First-principles data

When Ba3Ti on amorphous ZrO2 is calculated with r²SCAN (remark: a learned potential made the glass; this method failed a lab check: effective work function on HfO₂), the effective work function is 3.531 eV.